Computed values

Calculations on chlorine interstitial defect in amorphous In-Ga-Zn oxide of metal composition In:Ga:Zn = 1:1:2 (site where it sits as a chloride ion in charge state -1, Cl bonded to two Zn atoms at 2.29 and 2.46 Å, EF at the CBM, relative to ½Cl2) with HISS (remark: a learned potential made the glass; not checked against measurements; one site in one model) yield a formation energy (charge -1) of -1.27 eV. Calculations on F_i defect in amorphous In-Ga oxide, cation ratio In:Ga = 1:1 (averaged over sites, EF = CBM, ½F2 reference) with r2SCAN (remark: a learned potential made the glass; not checked against measurements) yield a formation energy (charge -1) of -3.06 eV. Calculations on Ru(acac)2 adsorbed on Si-precovered Ru(0001) (15.7 Si/nm²) (1.59 nm² cell, acac: acetylacetonate) with RPBE//rev-vdW-DF2 (remark: the same calculation in rev-vdW-DF2 missed its lab check on clean surfaces; the search may have missed a lower arrangement of the layer) yield a formation energy (against Ru(s), CH4(g), H2O(g) and H2(g)) of 11.72 eV. Calculations on oxygen interstitial defect in amorphous In-Ga-Zn oxide of metal composition In:Ga:Zn = 10:1:1 (peroxide configuration when the defect charge is 0, one O coordinated to In at 2.18 and 2.26 Å, the other to In at 2.16 and 2.22 Å, Fermi energy at the conduction band edge, relative to ½O2) with HISS (remark: a learned potential made the glass; not checked against measurements, and a related check on crystals missed; one site in one model) yield a formation energy (charge 0) of 0.99 eV and a formation energy (charge -2) of -0.75 eV. With rev-vdW-DF2, we obtain for NH(ads) on RuAl(100) with Al termination (remark: this method missed its lab check) a formation energy (against NH3(g) and H2(g)) of -0.24 eV. Calculations on Cl_i defect in amorphous In-Zn oxide, cation ratio In:Zn = 1:3 (site with chloride when q = -1, Cl–Zn and Cl–In bond lengths 2.49 and 2.83 Å respectively, n-type limit with EF at the CBM, vs. 1/2 Cl2) with HISS (remark: a learned potential made the glass; not checked against measurements; one site in one model) yield a formation energy (charge -1) of -1.18 eV. With optB88-vdW//rev-vdW-DF2, we obtain for atomic H adsorbed on Al/Sc-terminated Al3Sc(111) precovered with 8.6 Cl per nm² (1.16 nm² cell) (remark: the same calculation in rev-vdW-DF2 missed its lab check on clean surfaces) a formation energy (against H2(g)) of -0.30 eV and a change in adsorption energy from the clean surface (positive if weaker) of 0.14 eV. With r2SCAN, we obtain for interstitial H near the interface of amorphous Al2O3 on amorphous InGaZn4O7 (1.2 Å into the amorphous InGaZn4O7 from interface 1, bonded to 1 O at charge +1, bonded to 1 In at charge -1, Fermi level at the VBM of amorphous InGaZn4O7, against H2 molecules) (remark: one site in one model; its depth differs with its charge; not checked against measurements) a formation energy (charge +1) of -1.71 eV.